First-principles data

InCuTiMg, (110) slab, about 11 Å thick by hybrid DFT (HSE06) => workfunction 4.03 eV
trigonal AgBa2 (10-10) (space group P-3m1, No. 164), 12.3 Å film by DFT (r2SCAN) => mean nearest-neighbour (NN) spacing 3.310 Å, extent of the slab's atomic coordinates along the surface normal 10.70 Å, shortest interatomic distance 3.290 Å
monoclinic Al8Mo3 (space group C2/m, No. 12), substitutional vanadium impurity at the Mo site (11-fold site), 1 in 9 by hybrid DFT (HSE06) => substitution energy E_sub 0.74 eV
triclinic Ga5In2Sb7 (space group P1, No. 1), neutral Ga vacancy defect (Vac(Ga)) (site 5 of 5), 28-atom cell, from the pure elements by optB86b-vdW (remark: doubtful: it includes the strain energy of another functional's geometry) => energy of formation 1.72 eV
orthorhombic CoIr3Si2 (space group Pmc2_1, No. 26), neutral Co-on-Ir antisite defect (Co(Ir)) (next to 8 Ir and 5 Si), 24-atom cell, from the pure elements by hybrid DFT (HSE06) (remark: doubtful: it includes the strain energy of another functional's geometry) => energy of formation -0.26 eV
tetragonal Ga4Co3Mn (space group P4/mmm, No. 123) by WC => magnetization M 0.30 μ_B/atom
trigonal SnHfTe4 (space group P3m1, No. 156), substitutional Al impurity at the Sn site (Al(Sn)), 1 in 4 by r2SCAN+rVV10 => N(E) within ~0.4 eV of E_F 0.315 states/eV per atom
orthorhombic In2Ba2O5 (space group Pmm2, No. 25), neutral In vacancy defect (Vac(In)) (4-fold site), 36-atom cell by DFT-PBEsol (remark: doubtful: the moment doesn't fit the electron count, so bands are partly filled on this k-mesh) => M_tot per cell 2.556 Bohr magnetons, largest on-site spin moment 0.365 Bohr magnetons
Sr2Pd2Ag (space group P4/mbm), (100) surface, 11.1 Å film by TM => N(E) within ~0.2 eV of E_F 0.406 states/eV per atom
trigonal In3Au4Sb3 (space group P3m1, No. 156) by MACE-MPA-0 (machine-learned potential) => C44 9.37 GPa, ν_H 0.436, v_L (polycrystal) 2.796 km/s, transverse acoustic velocity v_T in polycrystalline form 0.944 km/s, Debye temperature from elastic wave velocities 109.2 K
rhombohedral Si7CGe6 (space group R3, No. 146), substitutional B impurity at the Si site (B(Si)) (site 2 of 3), 1 in 14 by DFT (r2SCAN) => lattice parameter a 9.906 Å, c-axis lattice parameter 9.238 Å, ⟨d_NN⟩ at the dopant site 1.702 Å, ΔV_atom/V_atom -2.847 %
trigonal GaNiTa (space group P31m, No. 157), substitutional Sn impurity at the Ga site (Sn(Ga)), 1 in 9 by r2SCAN+SOC => substitution energy E_sub 1.27 eV
tetragonal Ga2AgNaS4 (space group I-4, No. 82), neutral Ga vacancy defect (Vac(Ga)) (site 1 of 2), 32-atom cell, from the pure elements by SevenNet-0 (machine-learned potential) => energy of formation 4.34 eV
SiC (space group P3m1), Zn substituting for Si (site 4 of 5), 1 in 20 by DFT (r2SCAN) (remark: doubtful: the moment doesn't fit the electron count, so bands are partly filled on this k-mesh) => M_tot per cell 0.915 Bohr magnetons, largest on-site spin moment 0.160 Bohr magnetons
bcc Ta, Co at a substitutional site (Co(Ta)), 1 in 32 by MACE-MPA-0 (machine-learned potential) => substitution energy E_sub -0.07 eV
triclinic NbTaCu3O8 (space group P1, No. 1) by AM05 (remark: not the ground state) => magnetization M 0.13 μ_B/atom
cubic AuTi3H3 (space group Pm-3n, No. 223), substitutional Sb impurity at the Au site (Sb(Au)), 1 in 4 by hybrid DFT (HSE06) => substitution energy E_sub 0.20 eV
hexagonal CuNiSr2As2 (space group P-6m2, No. 187), neutral interstitial C (C(i)), 24-atom cell, from the pure elements by SG4 (remark: doubtful: it includes the strain energy of another functional's geometry) => energy of formation 2.62 eV
rhombohedral AlZr6N (11-20) (space group R-3, No. 148), 12.6 Å film by vdW-DF-C09 => N(E) within ~0.2 eV of E_F 1.088 states/eV per atom
monoclinic Rb2HOBr (100) (space group P2_1/m, No. 11), 13.1 Å film by r2SCAN+D4 => electron affinity (EA) 0.72 eV
monoclinic Hg2Sn4SeS2Te3 (space group Pm, No. 6) by DFT (r2SCAN) => formation energy per atom -0.26 eV atom⁻¹
triclinic Zn9Cu3Mg (space group P-1, No. 2), neutral Cu vacancy defect (Vac(Cu)) (next to 2 Cu and 8 Zn), 26-atom cell, from the pure elements by PET-OMat-S (machine-learned potential) => energy of formation 0.61 eV
trigonal AlScYN3 (space group P3m1, No. 156) by MS0 => computed widest DOS gap near the Fermi level E_F 0.550 eV, computed energy of the lowest unoccupied state relative to the highest occupied state 0.550 eV
1T-NbTe2 by OFR2 => N(E) within ~0.4 eV of E_F 0.589 states/eV per atom